Within DFT (r2SCAN), ScHfCu2Al4 (Amm2) is found to have a nearest-neighbour Cu–Al distance of 2.47 Å, a nearest-neighbour Sc–Cu distance of 2.75 Å and a nearest-neighbour Hf–Cu distance of 2.76 Å.

triclinic Au5Ag5Mg (P-1) was studied in DFT (r2SCAN), where its ⟨q_Bader⟩(Mg) equals 1.62 e, its ⟨q_Bader⟩(Ag) equals 0.05 e and its ⟨q_Bader⟩(Au) equals -0.37 e.

tetragonal InAgGeTe4 (I-4) was studied in r2SCAN+rVV10 shifted to the HSE06 gap, where its index of refraction at 589 nm for light polarized perpendicular to the c-axis equals 4.32 and its refractive index at 589 nm for light polarized along c equals 3.91.

Within hybrid DFT (HSE06), monoclinic SnNpCsSe3 (P21/m) is found to have a computed min. direct gap of 1.25 eV.

orthorhombic Ni10CaSr (Pmmm) was studied in DFT (r2SCAN), where its saturation magnetisation μ_0M_s equals 0.37 T and its spin polarisation P(EF) equals -70 %.

orthorhombic In4RhMg (Pmma) was studied in DFT (r2SCAN), where its cell volume per atom equals 22.1 A^3/atom.

rhombohedral Be2PbK2F8 (R-3m) was studied in hybrid DFT (HSE06), where its computed band gap equals 7.12 eV.

Within DFT (r2SCAN), cubic AlPtFe2 (F-43m) is found to have a perceptual lightness L* of 78, an a* value of 4, a CIELAB b* (+ yellow, − blue) of 5 and a CIELAB chroma of 6.

Al2PuCmO6 (Cm) was studied in r2SCAN+U, where its cell volume per atom equals 10.6 A^3/atom.

MnPd8Sb2 (Imm2) was studied in DFT (r2SCAN), where its nearest-neighbour Pd–Sb distance equals 2.59 Å, its Pd–Pd nearest-neighbor distance equals 2.64 Å and its nearest-neighbour Mn–Pd distance equals 2.67 Å.

rhombohedral PtKO3 (R-3) was studied in hybrid DFT (HSE06), where its computed band gap equals 0.00 eV.

Within r2SCAN with spin–orbit coupling, CaIn2I4 (C2/m) is found to have a spin splitting ΔEVB of 0.00 meV, a k-linear spin-splitting coefficient of the valence band of 0.00 eV Å, a SOC-induced conduction-band spin splitting of 0.00 meV and a conduction-band spin-splitting coefficient α of 0.00 eV Å.

Within DFT (r2SCAN), trigonal Al4Zn3Ag2 (P3m1) is found to have an imaginary part of the interband dielectric function at 0.5 eV of 262, an imaginary part of the interband dielectric function at 0.75 eV of 193, an imaginary part of the interband dielectric function at 1 eV of 108, an imaginary part of the interband dielectric function at 1.25 eV of 79, an imaginary part of the interband dielectric function at 1.5 eV of 47 and an imaginary part of the interband dielectric function at 2 eV of 18.

Within r2SCAN+rVV10, rhombohedral Sb3As2 (R-3m) is found to have a ρλ product along the least favorable axis of 7.65 ×10⁻¹⁶ Ω m².

Within DFT (r2SCAN), monoclinic Pt2RuV2 (C2/m) is found to have a N(EF) with SOC of 0.72 per eV per atom and an E_coh (SOC) of 5.58 eV atom⁻¹.

Within DFT (r2SCAN), Fe4Ni5Zn (Pmmm) is found to have a ΔEf of -0.11 eV atom⁻¹.